Computed values

| compound | symmetry | case | method | remark | result |
|---|---|---|---|---|---|
| CrTiTaC3 | Cm | neutral Ta vacancy (site 1 of 2), 24-atom cell | PBEsol | - | near-Fermi-level density of states (DOS, window half-width ≈ 0.4 eV) 0.430 states/eV per atom; M_tot per cell 0.000 μ_B; maximum local spin moment 0.000 μ_B |
| CaHf₃N₄ | P6₃/mmc, No. 194 | Ca-site Cd, 1/6 substitution | HSEsol | - | near-Fermi-level density of states (DOS, window half-width ≈ 0.4 eV) 0.202 states/eV per atom |
| TaV2W3 | P4/mmm | - | HISS | - | near-Fermi-level density of states (DOS, window half-width ≈ 0.4 eV) 0.689 states/eV per atom |
| Nb₂Mn₃Pt | R-3m, No. 166 | Pt-site Au, 1/4 substitution | r2SCAN | - | near-Fermi-level density of states (DOS, window half-width ≈ 0.4 eV) 0.967 states/eV per atom |
| Ba₅GaSi₂ | I4/mcm, No. 140 | neutral Si self-interstitial, supercell of 32 atoms | r²SCAN+SOC | - | near-Fermi-level density of states (DOS, window half-width ≈ 0.4 eV) 0.724 states/eV per atom |
| SrRh4Si3 | P4/mmm | neutral Sr vacancy, 32-atom cell | HISS | - | near-Fermi-level density of states (DOS, window half-width ≈ 0.4 eV) 0.264 states/eV per atom |
| SrNi₂Al₉ | P6/mmm, No. 191 | Ni-site Pd, 1/12 substitution | BEEF-vdW | - | near-Fermi-level density of states (DOS, window half-width ≈ 0.4 eV) 0.354 states/eV per atom |
| Ca₂Ni₄InSb₃ | C222, No. 21 | - | HSE06 | - | near-Fermi-level density of states (DOS, window half-width ≈ 0.4 eV) 0.387 states/eV per atom |
| Mg₄IrPtAl₂ | P-6m2, No. 187 | - | LDA | - | near-Fermi-level density of states (DOS, window half-width ≈ 0.4 eV) 0.439 states/eV per atom |
| Mn₂AlGa₅ | C222, No. 21 | - | BLYP | - | near-Fermi-level density of states (DOS, window half-width ≈ 0.4 eV) 0.514 states/eV per atom; spin polarization near the Fermi level 8.92 %; maximum local spin moment 2.719 μ_B |
| HfTi9Ge6 | P312 | Al substituting for Ge, 1 in 12 | r2SCAN | - | near-Fermi-level density of states (DOS, window half-width ≈ 0.4 eV) 0.668 states/eV per atom |
| MgCdCuZn3O6 | P3 | - | AM05 | - | near-Fermi-level density of states (DOS, window half-width ≈ 0.4 eV) 0.406 states/eV per atom; spin polarization near the Fermi level -63.61 %; maximum local spin moment 0.566 μ_B |
| Nb₄TaIr₁₁ | P4/mmm, No. 123 | middle dopant–dopant configuration | PBEsol | - | near-Fermi-level density of states (DOS, window half-width ≈ 0.4 eV) 0.528 states/eV per atom; energy of the pair relative to the two isolated defects -0.249 eV |
| cubic TiAl₃ | - | Ti-site Sn, 1/8 substitution | r²SCAN+SOC | - | near-Fermi-level density of states (DOS, window half-width ≈ 0.4 eV) 0.518 states/eV per atom |
| monoclinic Nb₆C₅ | - | Nb-site vanadium (site 1 of 2), 1/18 substitution | BEEF-vdW | - | near-Fermi-level density of states (DOS, window half-width ≈ 0.4 eV) 0.374 states/eV per atom |
| Co₂Pt₃Ni₄ | C2/m, No. 12 | - | r²SCAN+rVV10 | - | near-Fermi-level density of states (DOS, window half-width ≈ 0.4 eV) 0.876 states/eV per atom; spin polarization near the Fermi level -67.79 %; maximum local spin moment 2.123 μ_B |
| Ti₂In₅ | P4/mbm, No. 127 | In-site Tl (site 1 of 2), 1/20 substitution | r2SCAN | - | near-Fermi-level density of states (DOS, window half-width ≈ 0.4 eV) 0.632 states/eV per atom |
| Pd5CuSn2 | Pbam | - | TM | - | near-Fermi-level density of states (DOS, window half-width ≈ 0.4 eV) 0.367 states/eV per atom |
| ZrPt6Zn5 | C2/m | neutral Zn vacancy (site 1 of 3), 36-atom cell | PBEsol | doubtful | near-Fermi-level density of states (DOS, window half-width ≈ 0.4 eV) 0.259 states/eV per atom |
| Ba₃LaFe₂O₉ | P-3m1, No. 164 | neutral La self-interstitial, supercell of 30 atoms | N12 | - | near-Fermi-level density of states (DOS, window half-width ≈ 0.4 eV) 0.277 states/eV per atom; spin polarization near the Fermi level -55.51 %; M_tot per cell 12.99 μ_B; maximum local spin moment 3.556 μ_B |
| Zr₃V₂C₅ | R-3m, No. 166 | neutral missing Zr atom (site 1 of 2), supercell of 40 atoms | r²SCAN+SOC | - | near-Fermi-level density of states (DOS, window half-width ≈ 0.4 eV) 0.365 states/eV per atom |
| SrMg₂PtIn | I4mm, No. 107 | In-site Ag, 1/5 substitution | r2SCAN | - | near-Fermi-level density of states (DOS, window half-width ≈ 0.4 eV) 0.481 states/eV per atom |
| Cu₃In | P6₃/mmc, No. 194 | In-site Hg, 1/6 substitution | HSE06 | - | near-Fermi-level density of states (DOS, window half-width ≈ 0.4 eV) 0.231 states/eV per atom |
| SrPd₄Bi₂ | I4/mcm, No. 140 | - | AM05 | - | near-Fermi-level density of states (DOS, window half-width ≈ 0.4 eV) 0.497 states/eV per atom |
| ZrIrSn | P-62c | Cd substituting for Sn, 1 in 12 | HISS | - | near-Fermi-level density of states (DOS, window half-width ≈ 0.4 eV) 0.241 states/eV per atom |
| 1T-TaS₂ | - | S-site I, dopant: I, 5.56% | r²SCAN+rVV10 | - | near-Fermi-level density of states (DOS, window half-width ≈ 0.4 eV) 0.299 states/eV per atom |
| NiCu₁₅ | P-6m2, No. 187 | neutral missing Cu atom (site 3 of 5), supercell of 48 atoms | r²SCAN+rVV10 | - | near-Fermi-level density of states (DOS, window half-width ≈ 0.4 eV) 0.357 states/eV per atom |
| Zr₂PdNi₃Al₂ | P3m1, No. 156 | - | optPBE-vdW | - | near-Fermi-level density of states (DOS, window half-width ≈ 0.4 eV) 0.645 states/eV per atom |
| TaNbW₂S₈ | P3m1, No. 156 | - | HSE06 | - | near-Fermi-level density of states (DOS, window half-width ≈ 0.4 eV) 0.292 states/eV per atom |
| TaSnSSe₃ | P3m1, No. 156 | neutral Sn antisite on the S site, supercell of 24 atoms | HSE06+D3(BJ) | - | near-Fermi-level density of states (DOS, window half-width ≈ 0.4 eV) 0.208 states/eV per atom |
| IrNi | R-3m, No. 166 | Ni-site Pt, 1/16 substitution | PBEsol | - | near-Fermi-level density of states (DOS, window half-width ≈ 0.4 eV) 1.527 states/eV per atom |
| Ti₄O₅ | I4/m, No. 87 | O-site C (5-fold site), dopant: C, 20% | LDA | - | near-Fermi-level density of states (DOS, window half-width ≈ 0.4 eV) 0.351 states/eV per atom |